Simulation summary

formula  space group  functional  calculated band gap [eV]
RuCoSi4 (ruthenium cobalt silicide)  R-3m  TPSS  0.0